First-principles data

At the DFT (PBEsol) level, a neutral Si vacancy (next to 1 Ge and 3 Si) in Sn6GeSi3 (space group P1) (30-atom cell) (remark: doubtful: a label or description may not fit the structure that was computed) shows an average DOS within approximately ±0.4 eV of the Fermi level of 0.264 states/eV per atom.

At the PBEsol+D3 level, Al_i× in Ga3Al3PAs5 (space group Pm, monoclinic) (relative to the pure elements, supercell of 24 atoms) (remark: doubtful: it includes the strain energy of another functional's geometry) shows a defect formation energy of 2.42 eV.

At the DFT (r2SCAN) level, the (110) surface of Y8IrZn2 (space group C2/m) (9.6 Å film) shows an average DOS within approximately ±0.2 eV of the Fermi level of 1.089 states/eV per atom.

According to hybrid DFT (HSE06), a (010) slab of LaRh6In5 (space group Cmmm, orthorhombic) (20.4 Å thick) has a work function Φ of 4.51 eV.